crystal & space group & case & functional & remark & ionization energy [eV] \\
\hline
TiSn$_2$S$_4$Se$_2$ & Cm, no. 8 & 2D slab, thickness of 2 layers & PBE+D3(BJ) & doubtful & 6.01 \\